Calculated properties

[r2SCAN+rVV10] perovskite-type SrHfO₃ in which aluminum replaces 1 of the hafnium atoms and fluorine replaces 1 of the oxygen atoms in 8 formula units, minimum-energy configuration among those sampled, fully optimized, P1 symmetry, a ≤ b ≤ c in pseudocubic notation (remark: this method missed its lab check): a-axis soft-mode frequency = 81 cm^-1, b-axis soft-mode frequency = 209 cm^-1, ω_soft (E ∥ c) = 81 cm^-1, soft-mode fraction of the ionic dielectric tensor component ε_ion,aa = 0.07, b-axis soft-mode contribution normalized to the b-axis ionic dielectric constant = 0.09, soft-mode fraction of the ionic dielectric constant along c = 0.10
[r2SCAN+rVV10] rutile TiO₂/ZrO₂ (001) superlattice, alternating 2 and 2 cation layers, zero stress, space group I4̄, ideal rutile axes with a ≤ b (remark: this method missed its lab check; undoped rutile TiO2 comes out much too soft): a-axis soft-mode frequency = 153 cm^-1, b-axis soft-mode frequency = 153 cm^-1, ω_soft (E ∥ c) = 178 cm^-1, soft-mode fraction of the ionic dielectric tensor component ε_ion,aa = 0.89, b-axis soft-mode contribution normalized to the b-axis ionic dielectric constant = 0.89, soft-mode fraction of the ionic dielectric constant along c = 0.11
[r2SCAN+rVV10] rutile TiO₂ supercell (8 formula units) containing 1 oxygen vacancy and 2 Al substituting for Ti, most stable candidate in the search, -2% biaxially strained (100) layer with P1 symmetry, rutile prototype axes (remark: this method missed its lab check; r2SCAN+rVV10 missed a lab check of how strain shifts anatase's soft mode; undoped rutile TiO2 comes out much too soft): a-axis soft-mode frequency = 270 cm^-1, b-axis soft-mode frequency = 270 cm^-1, ω_soft (E ∥ c) = 169 cm^-1, soft-mode fraction of the ionic dielectric tensor component ε_ion,aa = 0.16, b-axis soft-mode contribution normalized to the b-axis ionic dielectric constant = 0.12, soft-mode fraction of the ionic dielectric constant along c = 0.46
[GGA-PBEsol] perovskite polymorph of CaTiO₃, (001) film clamped to the lattice of SrRuO3, space group Pmn21, pseudocubic axes a ≤ b (remark: the same calculation in r2SCAN+rVV10 missed its lab check; the cell is polar, so this may be a frozen ferroelectric's response; r2SCAN+rVV10 missed a lab check of how strain shifts anatase's soft mode): a-axis soft-mode frequency = 165 cm^-1, b-axis soft-mode frequency = 165 cm^-1, ω_soft (E ∥ c) = 148 cm^-1, soft-mode fraction of the ionic dielectric tensor component ε_ion,aa = 0.12, b-axis soft-mode contribution normalized to the b-axis ionic dielectric constant = 0.12, soft-mode fraction of the ionic dielectric constant along c = 0.25
[r2SCAN+rVV10] rutile TiO₂ supercell (12 formula units) containing 1 oxygen vacancy and 2 Al substituting for Ti, one quasi-random supercell, fully relaxed lattice, P1 symmetry, parent rutile axes a ≤ b (remark: this method missed its lab check; the cell is polar, so this may be a frozen ferroelectric's response; undoped rutile TiO2 comes out much too soft): a-axis soft-mode frequency = 65 cm^-1, b-axis soft-mode frequency = 65 cm^-1, ω_soft (E ∥ c) = 90 cm^-1, soft-mode fraction of the ionic dielectric tensor component ε_ion,aa = 0.28, b-axis soft-mode contribution normalized to the b-axis ionic dielectric constant = 0.31, soft-mode fraction of the ionic dielectric constant along c = 0.15
[r2SCAN+rVV10] perovskite CaTiO3 with 1 Y for Ti and 1 Nb for Ti in 8 formula units, lowest arrangement found, stress-free, space group P1, pseudocubic axes a ≤ b ≤ c (remark: this method missed its lab check; the cell is polar, so this may be a frozen ferroelectric's response): a-axis soft-mode frequency = 56 cm^-1, b-axis soft-mode frequency = 64 cm^-1, ω_soft (E ∥ c) = 85 cm^-1, soft-mode fraction of the ionic dielectric tensor component ε_ion,aa = 0.42, b-axis soft-mode contribution normalized to the b-axis ionic dielectric constant = 0.53, soft-mode fraction of the ionic dielectric constant along c = 0.18
[LDA] perovskite SrTiO3, (001) film clamped to the lattice of SrVO3, space group I4cm, pseudocubic axes a ≤ b (remark: the same calculation in r2SCAN+rVV10 missed its lab check; the cell is polar, so this may be a frozen ferroelectric's response; r2SCAN+rVV10 missed a lab check of how strain shifts anatase's soft mode; omits the quantum motion that keeps real SrTiO3 non-polar): a-axis soft-mode frequency = 151 cm^-1, b-axis soft-mode frequency = 151 cm^-1, ω_soft (E ∥ c) = 150 cm^-1, soft-mode fraction of the ionic dielectric tensor component ε_ion,aa = 0.29, b-axis soft-mode contribution normalized to the b-axis ionic dielectric constant = 0.29, soft-mode fraction of the ionic dielectric constant along c = 0.75
[GGA-PBEsol] Ruddlesden-Popper Sr5Ti4O13, (001) film at +2% biaxial strain, space group Cmc21, the ideal Ruddlesden-Popper cell's axes a ≤ b (remark: the same calculation in r2SCAN+rVV10 missed its lab check; the cell is polar, so this may be a frozen ferroelectric's response; r2SCAN+rVV10 missed a lab check of how strain shifts anatase's soft mode): a-axis soft-mode frequency = 60 cm^-1, b-axis soft-mode frequency = 60 cm^-1, ω_soft (E ∥ c) = 164 cm^-1, soft-mode fraction of the ionic dielectric tensor component ε_ion,aa = 0.11, b-axis soft-mode contribution normalized to the b-axis ionic dielectric constant = 0.11, soft-mode fraction of the ionic dielectric constant along c = 0.10
[LDA] perovskite polymorph of CaZrO₃, film orientation: (111), biaxial strain: -2%, SG: P21/c, axes: pseudocubic, a ≤ b ≤ c (remark: the same calculation in r2SCAN+rVV10 missed its lab check; r2SCAN+rVV10 missed a lab check of how strain shifts anatase's soft mode): a-axis soft-mode frequency = 91 cm^-1, b-axis soft-mode frequency = 198 cm^-1, ω_soft (E ∥ c) = 198 cm^-1, soft-mode fraction of the ionic dielectric tensor component ε_ion,aa = 0.57, b-axis soft-mode contribution normalized to the b-axis ionic dielectric constant = 0.16, soft-mode fraction of the ionic dielectric constant along c = 0.16
[LDA] perovskite-type SrTiO₃/BaTiO₃ superlattice with (001) interfaces, 3 and 1 cation planes in turn, stress-free, space group Pc, pseudocubic axes a ≤ b (remark: the same calculation in r2SCAN+rVV10 missed its lab check; the cell is polar, so this may be a frozen ferroelectric's response; its symmetry isn't settled; omits the quantum motion that keeps real SrTiO3 non-polar): a-axis soft-mode frequency = 68 cm^-1, b-axis soft-mode frequency = 68 cm^-1, ω_soft (E ∥ c) = 28 cm^-1, soft-mode fraction of the ionic dielectric tensor component ε_ion,aa = 0.14, b-axis soft-mode contribution normalized to the b-axis ionic dielectric constant = 0.14, soft-mode fraction of the ionic dielectric constant along c = 0.22